Calculated properties

InAs (F-43m), As vacancy at the coherent twin boundary on (111), a rotation twin, charge +1 by r2SCAN (remark: not checked against measurements; the reference site may not be converged) -> dopant segregation energy at the site closest to the fault plane, taken from the side of the polar fault with the lower dopant energy, negative values meaning segregation is favored -0.031 eV
Si(100)-(2×1), with one H on each dimer atom, etch step (*Si)2(*SiH)GeF + HF(g) + H2O(g) → (*Si)2GeF2 + *SiH2 + H2O(g) (HF breaking the Ge-Si dimer bond, with H2O as the proton's relay; Ge in place of the reacting Si atom), 1.18 nm² cell by transition-state theory on r2SCAN+rVV10 (remark: this method missed its lab check on barriers) -> log10 k (k in s⁻¹) at 25 °C, starting from the adsorbed state -12.4, log10 k (k in s⁻¹) at 250 °C, starting from the adsorbed state -2.1, log10 k (k in s⁻¹) at 600 °C, starting from the adsorbed state 3.4
clean Ru(0001) surface, Cl atom (in Cl2MoO; bonded to Mo) of the adsorbed product of the step MoO2Cl2 → MoOCl2* + O*, adsorbed at a surface density of 0.99 × 10¹⁴ per cm² by RPBE ΔSCF on r2SCAN+rVV10 geometries (remark: not checked against measurements; the product may have lower forms) -> ΔEB(Cl 2p3/2) relative to Mo-bonded Cl in MoO2Cl2 gas with the surface's pre-adsorption work function added -3.44 eV
Co/Si-terminated CoSi(100) with one Si atom 4.4 Å below the surface replaced by Ag by BEEF-vdW on rescaled rev-vdW-DF2 geometries (remark: the same calculation in rev-vdW-DF2 missed its lab check on pure metals; the clean slab may be magnetic) -> substitution energy E_sub (Ag on the Si site, elemental solid reference states) 3.26 eV
adsorbate-free monoclinic WO3(001) surface, ordered monolayer of the sulfonic acid C8H18O3S (R-SO3H → RSO3* + H*, R = octyl, H* on a surface anion) by BEEF-vdW on rev-vdW-DF2 geometries (remark: not checked against measurements; a small difference, which magnifies errors; at one density or more, protons moved, so the layer isn't quite the equation's product) -> ΔE per added molecule (1.84 → 3.69 molecules/nm², ΔE < 0 favorable) -1.1 eV
BCl3 on the bare (111) surface of bixbyite In2O3, coverage 0.56 per nm², reacted: split into BCl2 (on O) and Cl (on In), 1 B-Cl bond opened by rev-vdW-DF2//r2SCAN+rVV10 (remark: not checked against measurements; other products may be lower) -> reactive adsorption energy E_ads vs. gas-phase adsorbate (more negative = stronger binding) -2.92 eV
BBB* dissociation to B2* + B* at the (211) surface of iridium by harmonic transition-state theory on rev-vdW-DF2 (remark: this method missed its lab check on barriers; the saddle has no imaginary mode on a rigid slab; the surface itself rearranges; the barrier may be too low, as DFT didn't follow the whole path) -> log10 of the forward rate constant in s⁻¹ at 200 °C 10.3, log10 of the forward rate constant in s⁻¹ at 300 °C 10.7, log10 of the forward rate constant in s⁻¹ at 400 °C 11.0, log10 of the backward rate constant in site⁻¹ s⁻¹ at 300 °C and unit coverages 3.0
vacant O site near the amorphous HfO2/monolayer WSe2 interface, 2.0 Å into the amorphous HfO2 from interface 1, total charge 0, reaction: the O vacancy + H2 → 2 H on its cations by HSE06+D3(BJ) (remark: one path at one site in one model; the start was held apart, and is no minimum; the H2 is bound to the site; a doubtful saddle; no saddle lies above both ends; not checked against measurements) -> forward energy barrier 0.00 eV
InGaZnO4 (amorphous), O atom (bonded to 1 In, 1 Ga and 1 Zn; 1.95 Å from the defect) at an O vacancy holding two H (charge +2; as one H on metal and a hydroxyl; the missing O was bonded to 3 In and 1 Zn; nearest metals In at 1.8 Å, Zn at 2.0 Å, In at 2.4 Å, In at 2.6 Å and Ga at 3.5 Å) by HSE06 on r2SCAN geometries (remark: such values missed their lab check; a learned potential made the glass; includes a lasting rearrangement of the glass) -> ¹⁷O C_Q 3.17 MHz
aluminum nitride, Cd atom occupying an Al lattice site, -1 charge state, excluding phonon scattering by free carriers, isotropic average by PBEsol (partly with r2SCAN force constants) + T-matrix and Boltzmann transport (remark: the same calculation in r2SCAN missed its lab check on dopants that give free carriers; the defect's scattering is probably a little low; from a small supercell, whose images affect the defect strongly) -> lattice contribution to the thermal conductivity at 300 K with 1 × 10¹⁷ defects per cm³ 310 W/m·K, 300 K lattice thermal conductivity at a defect density of 1E18 cm-3 295 W/m·K, lattice heat conductivity for 1 × 10¹⁹ defects per cubic centimeter at 300 K 239 W/m·K, 300 K lattice thermal conductivity at a defect density of 1E20 cm-3 121 W/m·K, κ_lat(300 K) at a defect concentration of 1×10²¹ cm⁻³ 35.0 W/m·K
Mo(110) with adsorbed SiCl(CH3)3 by optB88-vdW//rev-vdW-DF2 (remark: the same calculation in rev-vdW-DF2 missed its lab check on binding energies) -> harmonic ΔG_ads at 200 °C, 10 Pa 0.41 eV, harmonic ΔG_ads at 300 °C, 10 Pa 0.65 eV, harmonic ΔG_ads at 400 °C, 10 Pa 0.88 eV
a-InGaZnO (In:Ga:Zn = 3:2:1), O vacancy holding one H (charge 0; as H on metal; the missing O was bonded to 1 In, 1 Ga and 1 Zn; nearest metals Zn at 1.9 Å, Ga at 1.9 Å, In at 2.2 Å, Ga at 3.3 Å and Ga at 3.8 Å) by r2SCAN (remark: not checked against measurements; a learned potential made the glass; this form is never the stable one in HSE06) -> standard deviation of the full EPR spectrum due to In, Ga and H hyperfine splittings 293.9 mT, standard deviation σ of the entire In, Ga and H hyperfine pattern in ESR after removing the nucleus with the largest contribution 192.0 mT, normalized participation ratio of the spin density (~170-atom cell) 0.053
thermal ALD of RuSi on Ru/Si-terminated CsCl-type RuSi(110) from Ru(dmbd)(CO)3, then SiH3N(CH3)2, doses: 10 Pa for 2 s then 100 Pa for 10 s, with 5 s purges, dmbd: 2,3-dimethylbutadiene by a mean-field microkinetic model on r2SCAN+rVV10//rev-vdW-DF2 (worse than guessing on published processes) (remark: this model missed its lab check; growth from the precursor alone may be false; the model has no sink for the precursor's carbon, so any that stays limits growth; self-limited growth, off the film's composition, with solid C favoured) -> net growth per cycle (GPC) of Ru at 400 °C 1.1 atoms/nm², net growth per cycle (GPC) of Si at 400 °C 1.6 atoms/nm²
wurtzite ZnO:Ti with 4.17% cation-site substitution and 4.17% of cation sites vacant for charge compensation, stress-free, Zn44Ti2O48 SQS supercell, one configuration, monodomain by LDA (remark: not checked against measurements) -> stiffness tensor element c11 188 GPa, stiffness tensor element c12 114 GPa, stiffness tensor element c13 102 GPa, stiffness tensor element c33 195 GPa, stiffness tensor element c44 35 GPa
MoO2Cl2* + H* → MoO2Cl* + HCl* on the Si-terminated (10-11) surface of hexagonal MoSi2 by optB88-vdW//rev-vdW-DF2 (remark: the same calculation in rev-vdW-DF2 missed its lab check; the saddle is only one stage's, and another may be higher; DFT didn't follow the whole path) -> activation energy relative to the separately adsorbed reactants 1.40 eV
surface decomposition of SiBr2* to SiBr* + Br* on the Si termination of Mo3Si(110) by harmonic transition-state theory on rev-vdW-DF2 (remark: this method missed its lab check on barriers) -> log10 of the forward rate constant in s⁻¹ at 200 °C 10.3, log10 of the forward rate constant in s⁻¹ at 300 °C 10.7, log10 of the forward rate constant in s⁻¹ at 400 °C 11.1, log10 of the backward rate constant in site⁻¹ s⁻¹ at 300 °C and unit coverages 9.7, log10 of the reactive sticking coefficient at 300 °C 0.0
cleavage of the Si–O bond by H3PO4 in water for the Si(OH)3-OSiF3 cluster model of SiO2, 3 additional explicit water molecules, 1 M etchant, associative mechanism by r2SCAN-D4/SMD//B3LYP-D4 (remark: this method missed its lab check) -> relative Gibbs energy of the pre-reactive complex (25 °C, separated reactants as zero) 7.6 kJ/mol, relative Gibbs energy of TS1 (Si-O formation, 25 °C, separated reactants taken as zero) 48.1 kJ/mol, ΔG(separated reactants → intermediate adduct) at 25 °C 27.3 kJ/mol, Gibbs free energy of TS2 (Si–O bond cleavage with H transfer) relative to the separated reactants at 25 °C 60.4 kJ/mol, product-complex free energy at 25 °C, referenced to the free reactants 13.4 kJ/mol
C2H4(ads) → 2 CH2(ads) on Ni(111) by r2SCAN+rVV10//rev-vdW-DF2 (remark: not checked against measurements) -> ΔE of reaction with adsorbates at infinite separation 0.50 eV
defect complex of an oxygen vacancy and an added sulfur atom near the a-HfO2/a-InGaZnO4 heterointerface, 0.8 Å into the a-InGaZnO4 from interface 1 by HISS (remark: one site in one model; a nearby site is lower; a lower state of another sort isn't counted; includes a wider rearrangement of the stack; a lower structure may be missing; the passivant doesn't stay bonded at the defect; not checked against measurements) -> dissociation energy for release of a free S atom, EF = E_VBM of a-InGaZnO4 7.99 eV, binding energy Eb referenced to an isolated S atom, positive for a bound state, for the Fermi level at the middle of the amorphous InGaZnO4 band gap 4.44 eV
vulcanite copper monotelluride, crystal structure from r²SCAN, cell edges a, b, c in order of increasing length by LAK + Boltzmann transport with a constant mean free path (remark: the same calculation in r2SCAN missed its lab check; without dispersion, so weakly bound layers or chains may lie too far apart; the lattice has imaginary phonons at 295 K in one or more functionals; so anisotropic that a polycrystal's value can lie far from the mean; numerically unsure, as it hardly conducts in one direction) -> apparent carrier concentration from the magnitude of the mean Hall coefficient at 295 K 7.46 ×10²² cm⁻³
GeF3-OSiH3 + H2O (aqueous Ge–O cleavage, SiGe oxide cluster model), model with 3 extra explicit waters, reacting associatively in pure water by ωB97M-V/SMD//B3LYP-D4 (remark: this method missed its lab check; no saddle was found, so a constrained structure stands in for it) -> ΔE_elec of TS1 (Ge-O formation) vs. separated reactants -20.5 kJ/mol
free-standing rock-salt (Fm-3m) MgO(100) slab with 8 cation layers, 2×2 cell, with 2 × (O replaced by 2 F) on each face per 35 Å² cell by r2SCAN+rVV10 (remark: not checked against measurements) -> surface stress along the 5.92 Å cell edge (tensile positive) -2.26 N/m, τ⊥ (surface stress normal to the 5.92 Å cell edge, tension positive) 0.14 N/m, abs. shear surface stress (along the 5.92 Å cell axis) 0.00 N/m
substrate-free ultrathin HfO2 film (polar orthorhombic Pmn21 parent phase, (011) orientation, 5 cation layers), indexed on a 3.4 × 5.1 × 3.8 Å cell, with 1 × (OH⁻ added on the positive face and H⁺ added on the negative face) per 43 Å² cell, faces named by its polarization as cut by LDA on r2SCAN+rVV10 geometries (remark: not checked against measurements) -> bulk energy of the parent phase with respect to monoclinic P21/c bulk 101.0 meV per cation
scandium-doped GaN, hexagonal BN-like polymorph with planarity enforced, 50% cation-site doping, wz (0001) in-plane lattice, ε∥ = -1%, 1 SQS, Ga24Sc24N48 by r2SCAN+rVV10 -> ECN of Ga 3.2, mean bond length of gallium atoms 1.880 Å, ECN of Sc 4.1, mean bond length of scandium atoms 2.054 Å, ECN of N 3.4, mean bond length of nitrogen atoms 1.954 Å